Simulation summary

* an extra B atom in amorphous Ti42Si8N50, in one cell, at the highest saddle of the easiest endless path, with nearby atoms N 1.50, N 1.52, Ti 2.13, Ti 2.13, Ti 2.27, Ti 2.34, Ti 2.47, Ti 2.65 Å away: r2SCAN (remark: a learned potential made the glass; no mode is imaginary here, as the unstable one also moves the host) lowest of the three normal-mode frequencies of boron in a rigid host 552 cm-1, middle of the three B normal-mode frequencies in a rigid host 696 cm-1, highest of the three B vibrational frequencies with host atoms fixed 894 cm-1
* subsurface B interstitial at the Si-terminated NiSi2(111) surface, B in its lowest-energy position at 2.58–5.16 Å depth, 2.0 atoms nm⁻²: rev-vdW-DF2 lowest of the three B normal-mode frequencies in a rigid host 323 cm-1, second lowest of the three B normal-mode frequencies in a rigid host 415 cm-1, highest of the three vibrational frequencies of B (host atoms fixed) 770 cm-1